DFT results

TaFe7C [Cmmm], (221)-oriented surface / r2SCAN / surface energy: 2.39 J/m2
Ga2SnTe [R3m], (11-26) surface / r2SCAN+rVV10 / surface energy: 0.54 J/m2
Lu2Co3Ru [P6_3/mmc], (10-13)-oriented surface / r2SCAN / surface energy: 1.92 J/m2
AgCuCdGeSe4 [I-4], (001) surface / r2SCAN+rVV10 / surface energy: 0.56 J/m2
Mn4NiIr2Ga [I-4m2], (112)-oriented surface / r2SCAN / surface energy: 2.04 J/m2
MnNb8O7 [P4/mmm], (001)-oriented surface, no spin / r2SCAN / surface energy: 1.08 J/m2
AsSeS [C2/m], (51-1) surface / r2SCAN+rVV10 / surface energy: 0.25 J/m2
Be2SiO4 [I-4], (100)-oriented surface / r2SCAN / surface energy: 1.25 J/m2
YMgPTe [Pnma], (102)-oriented surface / r2SCAN+rVV10 / surface energy: 0.79 J/m2
GaSbSe [Pm], (10-1)-oriented surface / r2SCAN (remark: may be polar) / surface energy: 0.29 J/m2
AgSbSe [P21/c], (001) surface / r2SCAN / surface energy: 0.14 J/m2
Li3BiO4 [P4_2/mnm], (001)-oriented surface / r2SCAN / surface energy: 0.79 J/m2
Pd2GaAs [Pmn2_1], (101)-oriented surface / r2SCAN / surface energy: 0.92 J/m2
Ca2SiO4 [Pbam], (011)-oriented surface / r2SCAN (remark: perhaps lowered by a distortion) / surface energy: 0.32 J/m2
TiNb3S6 [P6_322], (0001)-oriented surface / r2SCAN / surface energy: 0.98 J/m2
Li3PO4 [P-43n], (321)-oriented surface / r2SCAN (remark: perhaps lowered by a distortion) / surface energy: 0.59 J/m2
Cu3ZnTe4 [P3m1], (01-12)-oriented surface / r2SCAN+rVV10 / surface energy: 0.43 J/m2
Mn3Pd [R-3m], (01-12) surface / r2SCAN / surface energy: 1.50 J/m2
LaMoN3 [R-3], (2-1-13)-oriented surface / r2SCAN / surface energy: 0.56 J/m2
Ag2MnV3S8 [P2_13], (100)-oriented surface / r2SCAN+rVV10 / surface energy: 0.59 J/m2
Ca3Zn3Sc2S9 [C2/c], (111)-oriented surface / r2SCAN (remark: perhaps lowered by a distortion) / surface energy: 0.58 J/m2
ZrNb2MnFe4 [R3m], (10-11)-oriented surface / r2SCAN / surface energy: 2.49 J/m2
YPd15Sn4 [P4/mmm], (112)-oriented surface / r2SCAN / surface energy: 1.47 J/m2
FrRbRaSrBi2 [Pmc2_1], (011)-oriented surface / r2SCAN / surface energy: 0.30 J/m2